DFT results

| compound | case | functional | remark | result |
|---|---|---|---|---|
| Si–N bond-breaking reaction between OH⁻ and a cluster mimicking silicon nitride (SiF3-NHSi(OH)3) under aqueous conditions | 3 further explicit waters, etchant at 1 mol/L, associative path | PBE0-D3(BJ)/SMD//B3LYP-D4 | this method missed its lab check | free energy of the pre-reaction complex with respect to the isolated reactants at 25 °C -24.8 kJ/mol; free energy of TS1 (Si–O formation with H transfer) relative to the isolated reactants at 25 °C -5.2 kJ/mol; G(first intermediate, adduct) − G(separated reactants) at 25 °C -76.1 kJ/mol; ΔG of TS2 vs. separated reactants (Si–O formation, 25 °C) -16.8 kJ/mol; ΔG(IM2) relative to isolated reactants (adduct, T = 25 °C) -18.3 kJ/mol; free energy at 25 °C of the third activated complex (2 hydrogen transfers) with the separated reactants taken as zero -14.9 kJ/mol |
| beta-trisilicon tetranitride | silicon on the nitrogen site, charge +2, spin 1/2, on the N site with 3 Si at a mean 1.73 Å, about C1 symmetry, nucleus: Si with 1 N at 1.88 Å and 3 Si at 2.21 to 2.33 Å, part of the defect and with the most spin | HSE06 | - | Voronoi spin population of the atom 0.330 electrons; Ns↑ − Ns↓ in the atom's PAW sphere 0.001 electrons; integrated p spin density inside the atomic PAW sphere 0.170 electrons; d-projected spin magnetization within the atom's PAW sphere 0.012 electrons |
| rs-MgO | (001) film at -1% biaxial strain, space group I4/mmm, pseudocubic axes a ≤ b, single domain at 0 K and fixed strain | r2SCAN+rVV10 with PBEsol's Born charges and ε∞ | not checked against measurements; r2SCAN+rVV10 misses the rise in permittivity seen in real (Be,Mg)O films | average static permittivity ⟨εs⟩ 9.14; static dielectric constant perpendicular to the film 10.4; total (electronic + ionic) dielectric constant along a 8.52; static κ along the b axis 8.52; static permittivity εc 10.4 |
| loss of one I atom from adsorbed WOI3 to the surface, forming WOI2* and I*, on Si-terminated WSi2(112) in the tetragonal phase | - | optB88-vdW//rev-vdW-DF2 | this method puts whole depositions too far uphill; the surface itself rearranges | reaction energy for separately adsorbed reactants and products -0.68 eV |